Calculated properties

formula; symmetry; case; theory; lowest phonon frequency at 15% tensile strain (small-supercell wavevectors, translational modes excluded, negative if imaginary) [THz]
LiF; #225; in tension along [111], other stresses relaxed; r²SCAN; 2.38